Q: What does r2SCAN meta-GGA give for LaMg₂PtGe (lanthanum magnesium platinum germanide) (I4mm)?
A: The plasma frequency is 4.43 eV, the rms Fermi velocity is 6.87 ×10⁵ m/s, the resistivity times mean free path is 17.5 ×10⁻¹⁶ Ω m², the lowest plasma frequency is 4.20 eV, the highest plasma frequency is 4.85 eV and the resistivity times mean free path along best axis is 16.6 ×10⁻¹⁶ Ω m².

Q: What does r2SCAN meta-GGA give for the Sc-Au-Ga compound Sc₃Au₄Ga₂ (C2/m)?
A: The plasma frequency is 4.46 eV, the rms Fermi velocity is 5.84 ×10⁵ m/s, the resistivity times mean free path is 15.3 ×10⁻¹⁶ Ω m², the lowest plasma frequency is 3.48 eV, the highest plasma frequency is 5.41 eV and the resistivity times mean free path along best axis is 10.4 ×10⁻¹⁶ Ω m².

Q: What does r2SCAN meta-GGA give for the Nb-Ir-In compound NbIrIn (P6̄2m)?
A: The plasma frequency is 3.23 eV, the rms Fermi velocity is 4.15 ×10⁵ m/s, the resistivity times mean free path is 21.0 ×10⁻¹⁶ Ω m², the lowest plasma frequency is 2.33 eV, the highest plasma frequency is 4.52 eV and the resistivity times mean free path along best axis is 10.4 ×10⁻¹⁶ Ω m².

Task: estimate the r2SCAN meta-GGA result for the Nb-Pd-Cu compound NbPd₆Cu (P4/mmm).
Answer: plasma frequency 3.91 eV, rms Fermi velocity 3.55 ×10⁵ m/s, resistivity times mean free path 13.1 ×10⁻¹⁶ Ω m², lowest plasma frequency 3.84 eV, highest plasma frequency 4.05 eV and resistivity times mean free path along best axis 11.0 ×10⁻¹⁶ Ω m²

Task: estimate the r2SCAN meta-GGA result for La₃Rh₇Sb₄ (lanthanum rhodium antimonide) (C2/m).
Answer: plasma frequency 2.33 eV, rms Fermi velocity 2.89 ×10⁵ m/s, resistivity times mean free path 28.6 ×10⁻¹⁶ Ω m², lowest plasma frequency 1.80 eV, highest plasma frequency 2.88 eV and resistivity times mean free path along best axis 20.6 ×10⁻¹⁶ Ω m²

Task: estimate the r2SCAN meta-GGA result for Cu1 H1 P1 Y1 (P4/nmm).
Answer: plasma frequency 0.55 eV, rms Fermi velocity 2.23 ×10⁵ m/s, resistivity times mean free path 417 ×10⁻¹⁶ Ω m², lowest plasma frequency 0.30 eV, highest plasma frequency 0.64 eV and resistivity times mean free path along best axis 315 ×10⁻¹⁶ Ω m²

Q: What does r2SCAN meta-GGA give for YPd9Ag2 (P4/mmm)?
A: The plasma frequency is 4.12 eV, the rms Fermi velocity is 3.45 ×10⁵ m/s, the resistivity times mean free path is 13.2 ×10⁻¹⁶ Ω m², the lowest plasma frequency is 3.66 eV, the highest plasma frequency is 4.33 eV and the resistivity times mean free path along best axis is 12.2 ×10⁻¹⁶ Ω m².

Task: estimate the r2SCAN meta-GGA result for the La-Mg-Ir compound La₂MgIr₂ (P4/mbm).
Answer: plasma frequency 2.10 eV, rms Fermi velocity 5.20 ×10⁵ m/s, resistivity times mean free path 60.6 ×10⁻¹⁶ Ω m², lowest plasma frequency 1.43 eV, highest plasma frequency 2.37 eV and resistivity times mean free path along best axis 49.7 ×10⁻¹⁶ Ω m²

Q: What does r2SCAN meta-GGA give for Nb₆PtGe (niobium platinum germanide) (Pm3̄)?
A: The plasma frequency is 3.08 eV, the rms Fermi velocity is 2.27 ×10⁵ m/s, the resistivity times mean free path is 13.4 ×10⁻¹⁶ Ω m² and the spin polarisation of current is -22 %.

Task: estimate the r2SCAN meta-GGA result for the Ta-Nb-Fe compound Ta₃Nb₂Fe₂ (I4/mmm).
Answer: plasma frequency 4.13 eV, rms Fermi velocity 3.97 ×10⁵ m/s, resistivity times mean free path 12.3 ×10⁻¹⁶ Ω m², lowest plasma frequency 2.76 eV, highest plasma frequency 4.67 eV and resistivity times mean free path along best axis 9.77 ×10⁻¹⁶ Ω m²

Task: estimate the r2SCAN meta-GGA result for Y₂IrSi (yttrium iridium silicide) (Amm2).
Answer: plasma frequency 3.14 eV, rms Fermi velocity 3.82 ×10⁵ m/s, resistivity times mean free path 20.9 ×10⁻¹⁶ Ω m², lowest plasma frequency 1.85 eV, highest plasma frequency 3.79 eV and resistivity times mean free path along best axis 15.7 ×10⁻¹⁶ Ω m²

Task: estimate the r2SCAN meta-GGA result for the V-Zn-Al compound VZnAl₂ (I4̄m2).
Answer: plasma frequency 3.80 eV, rms Fermi velocity 4.89 ×10⁵ m/s, resistivity times mean free path 17.8 ×10⁻¹⁶ Ω m², lowest plasma frequency 3.68 eV, highest plasma frequency 4.04 eV and resistivity times mean free path along best axis 14.8 ×10⁻¹⁶ Ω m²

Q: What does r²SCAN+rVV10 give for Mn2TiSe6 (C2/m)?
A: The plasma frequency is 0.62 eV, the rms Fermi velocity is 1.98 ×10⁵ m/s, the resistivity times mean free path is 298 ×10⁻¹⁶ Ω m², the lowest plasma frequency is 0.26 eV, the highest plasma frequency is 0.77 eV and the resistivity times mean free path along best axis is 209 ×10⁻¹⁶ Ω m².

Q: What does r2SCAN meta-GGA give for the Hf-Fe-Co compound Hf₃FeCo₈ (R3m)?
A: The plasma frequency is 2.96 eV, the rms Fermi velocity is 2.65 ×10⁵ m/s, the resistivity times mean free path is 17.6 ×10⁻¹⁶ Ω m², the lowest plasma frequency is 2.83 eV, the highest plasma frequency is 3.03 eV and the resistivity times mean free path along best axis is 16.9 ×10⁻¹⁶ Ω m².

Task: estimate the r2SCAN meta-GGA result for Cu₆AuSi (copper gold silicide) (P6̄m2).
Answer: plasma frequency 5.92 eV, rms Fermi velocity 7.56 ×10⁵ m/s, resistivity times mean free path 11.6 ×10⁻¹⁶ Ω m², lowest plasma frequency 5.28 eV, highest plasma frequency 7.02 eV and resistivity times mean free path along best axis 8.15 ×10⁻¹⁶ Ω m²

Q: What does r2SCAN meta-GGA give for ScFe₆P₄ (scandium iron phosphide) (P6̄m2)?
A: The plasma frequency is 1.12 eV, the rms Fermi velocity is 1.04 ×10⁵ m/s, the resistivity times mean free path is 44.2 ×10⁻¹⁶ Ω m², the lowest plasma frequency is 1.09 eV, the highest plasma frequency is 1.18 eV and the resistivity times mean free path along best axis is 39.5 ×10⁻¹⁶ Ω m².

Task: estimate the r2SCAN meta-GGA result for the Tm-Mg-Ga compound TmMgGa (P6̄2m).
Answer: plasma frequency 1.83 eV, rms Fermi velocity 5.15 ×10⁵ m/s, resistivity times mean free path 78.3 ×10⁻¹⁶ Ω m², lowest plasma frequency 1.50 eV, highest plasma frequency 2.36 eV and resistivity times mean free path along best axis 49.3 ×10⁻¹⁶ Ω m²

Q: What does r2SCAN meta-GGA give for the Fe-Ni-Rh compound Fe₃Ni₂Rh₃ (Immm)?
A: The plasma frequency is 4.93 eV, the rms Fermi velocity is 5.50 ×10⁵ m/s, the resistivity times mean free path is 15.3 ×10⁻¹⁶ Ω m², the lowest plasma frequency is 4.52 eV, the highest plasma frequency is 5.18 eV and the resistivity times mean free path along best axis is 12.6 ×10⁻¹⁶ Ω m².

Task: estimate the r2SCAN meta-GGA result for the Fe-Au compound FeAu₂ (I4/mmm).
Answer: plasma frequency 5.44 eV, rms Fermi velocity 5.69 ×10⁵ m/s, resistivity times mean free path 10.4 ×10⁻¹⁶ Ω m², lowest plasma frequency 3.98 eV, highest plasma frequency 6.04 eV and resistivity times mean free path along best axis 8.33 ×10⁻¹⁶ Ω m²

Q: What does r2SCAN meta-GGA give for Ca2 O1 Sc2 Si2 (I4/mmm)?
A: The plasma frequency is 1.32 eV, the rms Fermi velocity is 3.78 ×10⁵ m/s, the resistivity times mean free path is 117 ×10⁻¹⁶ Ω m², the lowest plasma frequency is 1.09 eV, the highest plasma frequency is 1.43 eV and the resistivity times mean free path along best axis is 102 ×10⁻¹⁶ Ω m².

Q: What does r2SCAN meta-GGA give for the Ni-Ru-Rh-Pt compound NiRuRhPt (I4̄m2)?
A: The plasma frequency is 4.93 eV, the rms Fermi velocity is 3.61 ×10⁵ m/s, the resistivity times mean free path is 8.03 ×10⁻¹⁶ Ω m², the lowest plasma frequency is 3.58 eV, the highest plasma frequency is 5.48 eV and the resistivity times mean free path along best axis is 6.74 ×10⁻¹⁶ Ω m².

Task: estimate the r2SCAN meta-GGA result for C14 VBe₂.
Answer: plasma frequency 2.87 eV, rms Fermi velocity 2.38 ×10⁵ m/s, resistivity times mean free path 15.4 ×10⁻¹⁶ Ω m², lowest plasma frequency 2.76 eV, highest plasma frequency 2.92 eV and resistivity times mean free path along best axis 14.3 ×10⁻¹⁶ Ω m²

Q: What does r2SCAN meta-GGA give for the Mg-Ni-Pd-Ga compound Mg₃NiPd₂Ga₃ (P6̄2m)?
A: The plasma frequency is 5.53 eV, the rms Fermi velocity is 7.51 ×10⁵ m/s, the resistivity times mean free path is 12.9 ×10⁻¹⁶ Ω m², the lowest plasma frequency is 5.47 eV, the highest plasma frequency is 5.55 eV and the resistivity times mean free path along best axis is 12.1 ×10⁻¹⁶ Ω m².

Task: estimate the r2SCAN meta-GGA result for GaHfTa₂N₂ (gallium hafnium tantalum nitride) (P6₃/mmc).
Answer: plasma frequency 4.35 eV, rms Fermi velocity 4.93 ×10⁵ m/s, resistivity times mean free path 13.7 ×10⁻¹⁶ Ω m², lowest plasma frequency 3.20 eV, highest plasma frequency 4.82 eV and resistivity times mean free path along best axis 11.6 ×10⁻¹⁶ Ω m²

Task: estimate the r2SCAN meta-GGA result for Ti2PdAl8 (P4/mmm).
Answer: plasma frequency 3.81 eV, rms Fermi velocity 4.18 ×10⁵ m/s, resistivity times mean free path 15.5 ×10⁻¹⁶ Ω m², lowest plasma frequency 2.71 eV, highest plasma frequency 4.26 eV and resistivity times mean free path along best axis 13.1 ×10⁻¹⁶ Ω m²

Task: estimate the r2SCAN meta-GGA result for AcPtGeO6 (P312).
Answer: plasma frequency 0.54 eV, rms Fermi velocity 0.91 ×10⁵ m/s, resistivity times mean free path 165 ×10⁻¹⁶ Ω m² and spin polarisation of current -100 %

Q: What does r2SCAN meta-GGA give for the La-Rh-Ga compound La₅RhGa₂ (Pbam)?
A: The plasma frequency is 1.89 eV, the rms Fermi velocity is 2.16 ×10⁵ m/s, the resistivity times mean free path is 31.6 ×10⁻¹⁶ Ω m², the lowest plasma frequency is 1.79 eV, the highest plasma frequency is 2.02 eV and the resistivity times mean free path along best axis is 29.5 ×10⁻¹⁶ Ω m².

Q: What does r2SCAN meta-GGA give for the Ba-Ag-Tl compound Ba₂AgTl₃ (Cm)?
A: The plasma frequency is 2.44 eV, the rms Fermi velocity is 3.54 ×10⁵ m/s, the resistivity times mean free path is 31.8 ×10⁻¹⁶ Ω m², the lowest plasma frequency is 1.98 eV, the highest plasma frequency is 2.91 eV and the resistivity times mean free path along best axis is 24.5 ×10⁻¹⁶ Ω m².

Task: estimate the r²SCAN+rVV10 result for Ca6 Ge2 N1 S1 (P2₁/c).
Answer: plasma frequency 1.69 eV, rms Fermi velocity 2.34 ×10⁵ m/s, resistivity times mean free path 43.0 ×10⁻¹⁶ Ω m², lowest plasma frequency 1.16 eV, highest plasma frequency 1.91 eV and resistivity times mean free path along best axis 34.4 ×10⁻¹⁶ Ω m²

Q: What does r2SCAN meta-GGA give for the Sr-Ag-Ga compound Sr₄AgGa (P4/mmm)?
A: The plasma frequency is 2.87 eV, the rms Fermi velocity is 4.92 ×10⁵ m/s, the resistivity times mean free path is 32.1 ×10⁻¹⁶ Ω m², the lowest plasma frequency is 1.52 eV, the highest plasma frequency is 3.35 eV and the resistivity times mean free path along best axis is 23.7 ×10⁻¹⁶ Ω m².

Task: estimate the r2SCAN meta-GGA result for ordered Mg₀.₅Zn₀.₅Pd (P4/mmm).
Answer: plasma frequency 7.04 eV, rms Fermi velocity 11.2 ×10⁵ m/s, resistivity times mean free path 11.7 ×10⁻¹⁶ Ω m², lowest plasma frequency 6.26 eV, highest plasma frequency 8.38 eV and resistivity times mean free path along best axis 8.67 ×10⁻¹⁶ Ω m²

Q: What does r2SCAN meta-GGA give for Pt9AgZn2 (P4/mmm)?
A: The plasma frequency is 5.00 eV, the rms Fermi velocity is 4.14 ×10⁵ m/s, the resistivity times mean free path is 9.03 ×10⁻¹⁶ Ω m², the lowest plasma frequency is 4.80 eV, the highest plasma frequency is 5.11 eV and the resistivity times mean free path along best axis is 8.65 ×10⁻¹⁶ Ω m².